Calculated properties

transition-state theory on r²SCAN+rVV10 run on bare tungsten(110), bis(ethylcyclopentadienyl)ruthenium adsorbed on a full inhibitor layer of acetic acid (bound by AcOH → C2H3O2* + ½ H2; 7.4 per nm²), less one molecule per cell,, lateral cell area 1.48 nm², under 10 Pa of gas (remark: not checked against measurements; with estimated vibrations) finished: log10 of the fractional coverage of physisorbed or chemisorbed intact molecules in equilibrium with the gas at 250 °C, not counting reactions = -10.8
transition-state theory on HSE06-D3(BJ)//r²SCAN+rVV10 run on amorphous Al2O3 with 7.2 OH per nm², tricarbonyl(trimethylenemethane)ruthenium adsorbed on a full inhibitor layer of aniline (bound by aniline + OH* → C6H6N* + H2O; 4.5 per nm²), less one molecule per cell,, 1.11 nm² cell, gas at 10 Pa (remark: not checked against measurements; one patch of a glass that a learned potential made; the slab has a lower form; with estimated vibrations) finished: log10 of the fractional coverage of physisorbed or chemisorbed intact molecules in equilibrium with the gas at 250 °C, not counting reactions = -9.3
transition-state theory on r²SCAN+rVV10 run on a-SiO2 (4.1 OH/nm²), (cyclopentadienyl)trimethoxohafnium adsorbed on a full inhibitor layer of bis(dimethylamino)dimethylsilane (bound by SiMe2(NMe2)2 + H* → SiC4H12N* + C2H7N; 2.1 per nm²), lateral cell area 1.45 nm², under 10 Pa of gas (remark: not checked against measurements; one patch of a glass that a learned potential made; the slab has a lower form; with estimated vibrations) finished: log10 of the fractional coverage of physisorbed or chemisorbed intact molecules in equilibrium with the gas at 250 °C, not counting reactions = -8.0
transition-state theory on HSE06-D3(BJ)//r²SCAN+rVV10 run on a-HfO2 (6.7 OH/nm²), tetrakis(dimethylamido)hafnium adsorbed on a full inhibitor layer of (diethylamino)trimethylsilane (bound by SiMe3(NEt2) + H* → SiC3H9* + C4H11N; 2.5 per nm²), lateral cell area 1.19 nm², under 10 Pa of gas (remark: not checked against measurements; one patch of a glass that a learned potential made; with estimated vibrations) finished: log10 of the fractional coverage of physisorbed or chemisorbed intact molecules in equilibrium with the gas at 250 °C, not counting reactions = -6.4
transition-state theory on r²SCAN+rVV10 run on bare ruthenium(0001), bis(ethylcyclopentadienyl)ruthenium adsorbed on a full inhibitor layer of trimethylamine (bound by NMe3 → C3H8N* + ½ H2; 3.2 per nm²), less one molecule per cell,, lateral cell area 1.57 nm², under 10 Pa of gas (remark: not checked against measurements; with estimated vibrations) finished: log10 of the fractional coverage of physisorbed or chemisorbed intact molecules in equilibrium with the gas at 250 °C, not counting reactions = -5.7
transition-state theory on optB88-vdW//r²SCAN+rVV10 run on amorphous Si3N4 with 4.3 NH2 and 4.3 NH per nm², tricarbonyl(1,3-cyclohexadiene)ruthenium adsorbed on a full inhibitor layer of butanal (bound by butanal → C4H8O*; 0.9 per nm²), 1.16 nm² cell, gas at 10 Pa (remark: not checked against measurements; one patch of a glass that a learned potential made; the slab has a lower form; with estimated vibrations) finished: log10 of the fractional coverage of physisorbed or chemisorbed intact molecules in equilibrium with the gas at 250 °C, not counting reactions = -5.4
transition-state theory on r²SCAN+rVV10 run on pristine (100) surface of TiN, tricarbonyl(1,3-cyclohexadiene)ruthenium adsorbed on a full inhibitor layer of butanethiol (bound by BuSH → C4H9S* + ½ H2; 5.6 per nm²), less one molecule per cell,, lateral cell area 1.78 nm², under 10 Pa of gas (remark: not checked against measurements; the reference layer relaxed to a lower form; with estimated vibrations) finished: log10 of the fractional coverage of physisorbed or chemisorbed intact molecules in equilibrium with the gas at 250 °C, not counting reactions = -10.3
transition-state theory on rev-vdW-DF2//r²SCAN+rVV10 run on bare copper(111), pentakis(dimethylamido)tantalum adsorbed on a full inhibitor layer of butanethiol (bound by BuSH → C4H9S* + ½ H2; 6.1 per nm²), lateral cell area 1.48 nm², under 10 Pa of gas (remark: not checked against measurements; with estimated vibrations) finished: log10 of the fractional coverage of physisorbed or chemisorbed intact molecules in equilibrium with the gas at 250 °C, not counting reactions = -12.2
transition-state theory on optB88-vdW//r²SCAN+rVV10 run on bare molybdenum(110), MoO2Cl2 adsorbed on a full inhibitor layer of aniline (bound by aniline → C6H6N* + ½ H2; 2.6 per nm²), less one molecule per cell,, lateral cell area 1.54 nm², under 10 Pa of gas (remark: not checked against measurements; with estimated vibrations) finished: log10 of the fractional coverage of physisorbed or chemisorbed intact molecules in equilibrium with the gas at 400 °C, not counting reactions = 0.0
transition-state theory on rev-vdW-DF2//r²SCAN+rVV10 run on Cu2O(100) model of the Cu native oxide, with 5.6 bridging OH sites per nm², butylphosphonic acid adsorbed, lateral cell area 1.43 nm², under 10 Pa of gas (remark: not checked against measurements) finished: log10 of the fractional coverage of physisorbed or chemisorbed intact molecules in equilibrium with the gas at 250 °C, not counting reactions = -3.7
transition-state theory on r²SCAN+rVV10 run on OH-covered wurtzite CoO(0001) (5.7 bridging OH/nm²) as a model for the native oxide on Co, HfCl4 adsorbed, lateral cell area 1.40 nm², under 10 Pa of gas (remark: not checked against measurements; includes a rearrangement of the surface) finished: log10 of the fractional coverage of physisorbed or chemisorbed intact molecules in equilibrium with the gas at 250 °C, not counting reactions = 0.0